Co4Ag3Pd in R-3m, No. 166 by MACE-MPA-0 (machine-learned potential) -> modulus of rigidity (Hill average) 56.77 GPa, VRH Young's modulus 150.6 GPa, elastic stiffness constant C11 264.1 GPa, elastic stiffness constant C12 133.7 GPa, elastic stiffness constant C13 76.76 GPa, elastic stiffness constant C33 220.6 GPa